With r²SCAN-D4//ωB97X-D3(BJ), we obtain for the gas-phase reaction Zr(NH$_2$)$_3$Cl + NH$_3$ → Zr(NH$_2$)$_4$ + HCl (remark: the same calculation in ωB97M-V missed its lab check on transition metals' reaction enthalpies) an enthalpy of reaction at 298 K of 117.2 kJ mol⁻¹.
Calculations on the gas-phase reaction Ta(NH$_2$)$_2$Br$_3$ + NH$_3$ → Ta(NH$_2$)$_3$Br$_2$ + HBr with PW6B95-D3(BJ)//ωB97X-D3(BJ) (remark: the same calculation in ωB97M-V missed its lab check on transition metals' reaction enthalpies) yield an enthalpy of reaction at 298 K of 56.5 kJ mol⁻¹.
With r²SCAN-D4//ωB97X-D3(BJ), we obtain for the vapor-phase ligand metathesis of InH$_2$Cl with SiH$_4$ giving InH$_3$ and SiH$_3$Cl (remark: not checked against measurements) an enthalpy of reaction at 298 K of 40.9 kJ mol⁻¹.
Calculations on the gas-phase reaction SnHCl + H$_2$ → SnH$_2$ + HCl with CCSD(T)//ωB97X-D3(BJ) yield an enthalpy of reaction at 298 K of 122.2 kJ mol⁻¹.